Simulation summary

formula & symmetry & functional & volume per atom [Å³/atom] \\
\hline
Ba4PtP & C2/c & GGA-PBEsol & 45 \\
BrCl3H2LiRb & P1 & GGA-PBEsol & 23 \\
PbCd2ZnSe4 & Cm & PET-MAD-S 1.6 (machine-learned potential) & 29 \\
IrSi3Tb & I4mm & GGA-PBEsol & 17 \\